Computed values

Q: What does HSE06 give for Cu$_3$InSb$_2$ (I4/mmm, tetragonal) (remark: without LO-TO splitting)?
A: The top optical phonon is 215 cm⁻¹.

Q: What does PBEsol give for Sc$_2$RuAg$_2$ (I4/mmm, tetragonal) (remark: without LO-TO splitting)?
A: The top optical phonon is 302 cm⁻¹.

Task: estimate the BEEF-vdW result for fluorite-type SrCl2 (Fm-3m) (remark: without LO-TO splitting).
Answer: top optical phonon 172 cm⁻¹

Q: What does MACE-MPA-0 (machine-learned potential) give for Ca2BiNbO6 (R-3) (remark: without LO-TO splitting)?
A: The top optical phonon is 686 cm⁻¹.

Q: What does r²SCAN give for Sr$_6$AlFeO$_2$ (Fm-3m, cubic) (uniaxially strained by -1.5% along [111]) (remark: doubtful; without LO-TO splitting)?
A: The top optical phonon is 299 cm⁻¹.

Task: estimate the MACE-MPA-0 (machine-learned potential) result for RbKAuAs (Amm2) (remark: without LO-TO splitting).
Answer: top optical phonon 201 cm⁻¹

Q: What does PET-OMat-S (machine-learned potential) give for InAl$_4$P$_5$ (Imm2, orthorhombic) (remark: without LO-TO splitting)?
A: The top optical phonon is 438 cm⁻¹.

Q: What does PBEsol give for Li$_2$ScGaTe$_4$ (I-4, tetragonal) (remark: without LO-TO splitting)?
A: The top optical phonon is 308 cm⁻¹.

Q: What does PBEsol give for InGa2AsSb2 (Cm) (remark: without LO-TO splitting)?
A: The top optical phonon is 244 cm⁻¹.

Q: What does HSE06 give for Mg$_4$IrCu (I422, tetragonal) (10 GPa) (remark: without LO-TO splitting)?
A: The top optical phonon is 352 cm⁻¹.

Task: estimate the PET-OMat-S (machine-learned potential) result for In$_3$Al$_2$Sb$_3$As$_2$ (R3m, rhombohedral) (remark: without LO-TO splitting).
Answer: top optical phonon 336 cm⁻¹

Task: estimate the SevenNet-l3i5 (machine-learned potential) result for RbKTl$_2$Cu$_4$Te$_4$ (C2/m, monoclinic) (remark: without LO-TO splitting).
Answer: top optical phonon 176 cm⁻¹

Q: What does MACE-MPA-0 (machine-learned potential) give for Cd$_2$SnPbGe$_2$P$_2$As$_2$ (P1, triclinic) ((100) biaxial strain, ε = +1.6%) (remark: without LO-TO splitting)?
A: The top optical phonon is 282 cm⁻¹.

Task: estimate the HSE06 result for CaZnGa (P6$_3$/mmc, hexagonal) (0.5 GPa) (remark: without LO-TO splitting).
Answer: top optical phonon 209 cm⁻¹

Task: estimate the PBEsol result for HfAg$_2$ (P4/nmm, tetragonal) (2.5 GPa) (remark: without LO-TO splitting).
Answer: top optical phonon 176 cm⁻¹

Task: estimate the PBEsol result for B$_2$Al$_4$P$_5$As (P3m1, trigonal) ((0001) biaxial strain, ε = +0.75%) (remark: without LO-TO splitting).
Answer: top optical phonon 705 cm⁻¹

Task: estimate the r²SCAN result for Sn$_3$Pb$_2$Si$_3$ (Amm2, orthorhombic) (2 GPa) (remark: without LO-TO splitting).
Answer: top optical phonon 407 cm⁻¹

Q: What does HSE06 give for Mg$_2$HgZn$_5$Se$_8$ (P3m1, trigonal) (+3% [11-20] uniaxial strain, lateral dimensions fixed) (remark: without LO-TO splitting)?
A: The top optical phonon is 323 cm⁻¹.

Q: What does MACE-MPA-0 (machine-learned potential) give for Ba2IrZnO6 (Fm-3m) (remark: not the ground state; without LO-TO splitting)?
A: The top optical phonon is 657 cm⁻¹.

Q: What does PBEsol give for Ti4N3 (Cmmm) (-2.25% uniaxial strain along [010]) (remark: without LO-TO splitting)?
A: The top optical phonon is 661 cm⁻¹.

Q: What does PBEsol give for Cd$_5$SSe$_3$Te (R3m, rhombohedral) (uniaxially strained by +2.4% along [11-20]) (remark: without LO-TO splitting)?
A: The top optical phonon is 272 cm⁻¹.

Task: estimate the r²SCAN result for LiCuSc2Se4 (I-42m) (+3.6% shear strain between [100] and [001]) (remark: without LO-TO splitting).
Answer: top optical phonon 318 cm⁻¹

Q: What does r²SCAN give for BaSrNBr (R3m, rhombohedral) (remark: without LO-TO splitting)?
A: The top optical phonon is 376 cm⁻¹.

Q: What does PET-OMAD-S (machine-learned potential) give for ZrSn2Ga (I4/mmm) (remark: without LO-TO splitting)?
A: The top optical phonon is 176 cm⁻¹.